First-principles data

[r²SCAN] amorphous Zr72Si16Cu12 (remark: a learned potential made the glass): mass density ρm = 6.358 g/cm^3, average CN = 12.1, average nearest-neighbor bond length = 3.073 Å, energy of formation ΔEf = -0.251 eV atom⁻¹
[a learned potential] a-(SiO₂)₀.₇₅₃(Al₂O₃)₀.₁₂₄(SrO)₀.₁₂₄: ρ_mass = 2.569 g/cm^3, total atomic number density = 68.42 atoms/nm³, average coordination number of the cations = 4.349
[r2SCAN+rVV10] a-(ZrO₂)₀.₈₃₇(Sc₂O₃)₀.₁₂₈(Al₂O₃)₀.₀₃₅ (remark: a learned potential made the glass): mass density ρm = 5.159 g/cm^3, Young's modulus E = 134 GPa, average coordination number of the cations = 6.37, average nearest-neighbor bond length = 2.116 Å, energy of formation ΔEf = -3.67 eV atom⁻¹
[r²SCAN] amorphous Fe₅₄Co₂₃P₂₃ alloy (at.%) (remark: a learned potential made the glass): mass density ρm = 7.320 g/cm^3, average CN = 12.1, average nearest-neighbor bond length = 2.538 Å, energy of formation ΔEf = -0.150 eV atom⁻¹
[r2SCAN+rVV10] a-(SnO₂)₀.₈₈₉(In₂O₃)₀.₁₁₁ (remark: a learned potential made the glass): mass density ρm = 6.541 g/cm^3, Young's modulus E = 115 GPa, average coordination number of the cations = 5.86, average nearest-neighbor bond length = 2.085 Å, energy of formation ΔEf = -1.73 eV atom⁻¹
[r2SCAN+rVV10] amorphous Hf82Al13Y5 oxynitride with 20% N (remark: a learned potential made the glass): mass density ρm = 8.921 g/cm^3, Young's modulus E = 163 GPa, average coordination number of the cations = 6.08, average nearest-neighbor bond length = 2.107 Å, energy of formation ΔEf = -3.25 eV atom⁻¹
[r2SCAN+rVV10] a-(Ta₂O₅)₀.₃₅₁(ZnO)₀.₂₅₇(TiO₂)₀.₂₃(GeO₂)₀.₁₆₂ (remark: a learned potential made the glass): mass density ρm = 6.549 g/cm^3, Young's modulus E = 101 GPa, average coordination number of the cations = 5.31, average nearest-neighbor bond length = 1.946 Å, energy of formation ΔEf = -2.75 eV atom⁻¹
[r2SCAN+rVV10] a-Si₀.₇₄Y₀.₁₅Ca₀.₁₁O₀.₇₆₁N₀.₇₀₃ (remark: a learned potential made the glass): mass density ρm = 3.218 g/cm^3, Young's modulus E = 133 GPa, average coordination number of the cations = 4.55, average nearest-neighbor bond length = 1.947 Å, energy of formation ΔEf = -2.20 eV atom⁻¹
[r2SCAN+rVV10] a-Hf₀.₅₇Al₀.₂₆La₀.₁₇O₁.₁₀₇N₀.₄₅₂ (remark: a learned potential made the glass): mass density ρm = 7.758 g/cm^3, Young's modulus E = 136 GPa, average coordination number of the cations = 5.76, average nearest-neighbor bond length = 2.156 Å, energy of formation ΔEf = -2.99 eV atom⁻¹
[r2SCAN+rVV10] amorphous Ge8S83Te9 (remark: a learned potential made the glass): mass density ρm = 2.636 g/cm^3, Young's modulus E = 12.6 GPa, average CN = 2.18, average nearest-neighbor bond length = 2.188 Å, energy of formation ΔEf = 0.0207 eV atom⁻¹
[r2SCAN+rVV10] amorphous Ta77Zn23 oxide (remark: a learned potential made the glass): mass density ρm = 7.237 g/cm^3, Young's modulus E = 94.5 GPa, average coordination number of the cations = 5.28, average nearest-neighbor bond length = 1.967 Å, energy of formation ΔEf = -2.82 eV atom⁻¹
[r2SCAN+rVV10] a-(Al₂O₃)₀.₄₄₉(MgO)₀.₄₇₈(SiO₂)₀.₀₇₂ (remark: a learned potential made the glass): mass density ρm = 2.975 g/cm^3, Young's modulus E = 120 GPa, average coordination number of the cations = 4.43, average nearest-neighbor bond length = 1.867 Å, energy of formation ΔEf = -3.12 eV atom⁻¹